rev-vdW-DF2 run on 2H-MoS2 (P63/mmc) finished: calculated largest spacing between adjacent energy levels near the Fermi level = 0.884 eV, calculated energy separation between the highest filled and lowest empty states = 0.884 eV
SOGGA run on (110)-oriented PbClBr surface (Pnma), 7.8 Å film (remark: doubtful: it includes the strain energy of another functional's geometry) finished: surface energy γ = 0.17 J/m^2
HSE06 hybrid DFT run on LaYIrGa (Amm2), (010) surface, 4.2 Å film finished: N(E) within ~0.2 eV of EF = 0.534 states/eV per atom
MACE-MPA-0 (machine-learned potential) run on KZnP (P63/mmc) finished: ΔEf = -0.45 eV/atom
HSE06 hybrid DFT run on (110)-oriented ordered Mg0.5Hg0.5Se surface (I-42d), 4.2 Å film finished: calculated bandgap = 2.81 eV
HISS+SOC run on (001)-oriented Ca2LaSbO6 surface (P21/c), 8.2 Å film (remark: doubtful: the cells may differ in a second way, such as a distortion that only some of them made, so their differences needn't come from the stated change) finished: calculated direct gap Eg,dir = 5.272 eV
OFR2 run on Hf3Ta2S5Se5 (P3m1), neutral missing Hf atom (v_Hf) (next to 3 S and 3 Se), 45-atom cell finished: N(E) within ~0.4 eV of EF = 0.372 states/eV per atom
GGA-PBEsol run on La3O8 (P-31m) finished: ΔEf = -1.45 eV/atom
TPSS run on Nb3WSi2C6 (P3m1) finished: N(E) within ~0.4 eV of EF = 0.439 states/eV per atom
GGA-PBEsol run on BiSeBr, S replacing Se (S_Se) in a sheet, 1 in 12 finished: calculated largest spacing between adjacent energy levels near the Fermi level = 1.551 eV, calculated energy separation between the highest filled and lowest empty states = 1.551 eV
PET-MAD-S 1.6+D3(BJ) (machine-learned potential) run on Ba2CdAsBi (Cmc21) (remark: without LO-TO splitting) finished: ω_max(Γ) = 159 cm^-1
HISS run on (110)-oriented Hf5Mn4Ga surface (P4/mmm), 6.7 Å film (remark: doubtful: it includes the strain energy of another functional's geometry) finished: surface energy γ = 1.21 J/m^2
TPSS run on Zr2InN (P63/mmc) finished: N(E) within ~0.4 eV of EF = 0.407 states/eV per atom
HISS run on Pb2SnSSe2 (P-3m1) (remark: doubtful) finished: harmonic mean of the directional hole effective masses = 0.109 mₑ
r2SCAN+D3(BJ) run on (100)-oriented AgCu surface (P4/nmm), 8.5 Å film (remark: doubtful: it includes the strain energy of another functional's geometry) finished: surface energy γ = 1.75 J/m^2
GGA-PBEsol run on fcc Zr finished: N(E) within ~0.4 eV of EF = 1.407 states/eV per atom